Calculated properties

## AlN (amorphous), reaction Al-N + H2 → Al-H + H-N of one molecule with one Al-N bond, at one 2.04 Å bond picked for a low transition state, with the attacked Al bonded to 4 N, and the leaving N to 4 Al at angles of 87°, 114° and 116° to the bond, with the molecule beside it, before it reacts
r²SCAN+rVV10 results
remark: a learned potential made the glass
internuclear distance r between the attacked aluminum and the leaving nitrogen: 2.07 Å
separation between the Al under attack and the incoming molecule's attacking H: 2.45 Å
interatomic distance between the reacting molecule's attacking H and the migrating H: 0.75 Å
distance of the transferred hydrogen atom from the leaving nitrogen atom: 2.21 Å